Calculated properties

Task: estimate the r2SCAN meta-GGA result for NbVAs2 (space group Pnma).
Answer: net moment 0.0 μB/atom